Crystal  Symmetry  System  Functional  Remark  Result  experimental value
MgCd2S3  No. 186  +1% (10-10) biaxial strain  DFT (r2SCAN)  -  c-axis lattice parameter 20.24 Å; volumetric mass density 3.866 g/cc; avg. NN distance r_NN 2.503 Å; d_min(S–first shell) 2.459 Å; maximum first-shell S–neighbour separation r_max 2.562 Å; (10-10) out-of-plane strain -1.103 %  -
ordered In0.5Ga0.5FeO3  No. 164  -0.75% (10-10) biaxial strain  DFT (PBE)  -  c-axis lattice parameter 12.11 Å; volumetric mass density 5.920 g/cc; avg. NN distance r_NN 1.963 Å; d_min(Ga–first shell) 2.083 Å; maximum first-shell Ga–neighbour separation r_max 2.108 Å; (10-10) out-of-plane strain -2.201 %  -
In5Te3S2  I4/mmm  -4.5% uniaxial strain along [100]  DFT (PBEsol)  -  c-axis lattice parameter 29.87 Å; volumetric mass density 6.475 g/cc; avg. NN distance r_NN 2.843 Å; d_min(In–first shell) 2.656 Å; avg. transverse strain ε_T 1.595 %  -
PdPtTe2  No. 47  -  DFT (PBEsol)  doubtful  c-axis lattice parameter 6.772 Å  -
SbMnO3  No. 194  -  DFT (PBEsol)  doubtful  c-axis lattice parameter 11.60 Å  -
Sr2TiNbO6  No. 87  +1% [100] uniaxial strain  DFT (r2SCAN)  -  c-axis lattice parameter 7.957 Å; volumetric mass density 5.422 g/cc; avg. NN distance r_NN 2.129 Å; d_min(Sr–first shell) 2.703 Å; maximum first-shell Sr–neighbour separation r_max 2.931 Å; avg. transverse strain ε_T -0.252 %  -
TaTiN  No. 129  -0.5% (100) biaxial strain  DFT (PBE)  -  c-axis lattice parameter 8.033 Å; volumetric mass density 10.60 g/cc; avg. NN distance r_NN 2.214 Å; d_min(Ti–first shell) 2.242 Å; maximum first-shell Ti–neighbour separation r_max 2.242 Å  -
wurtzite GaSb  P63mc  -2% biaxial strain in the (10-10) plane  DFT (PBEsol)  -  c-axis lattice parameter 6.957 Å; volumetric mass density 5.732 g/cc; avg. NN distance r_NN 2.617 Å; d_min(Sb–first shell) 2.617 Å; maximum first-shell Sb–neighbour separation r_max 2.634 Å; (10-10) out-of-plane strain 1.288 %  unstrained GaSb (F-43m): density 5.619 g/cm³ (single crystal, 293 K)